Calculated properties

Cd₄Zn₂S₅Te (space group No. 1), Sb on the S site (site 5 of 5), 1 in every 10 substituted / DFT-HSE06 / calculated energy of the lowest unoccupied state relative to the highest occupied state: 0.000 eV
MoRu4Al3 (space group I4/mmm), (100) surface, 10.6 Å film / DFT-HSE06 / calculated energy band gap: 0.00 eV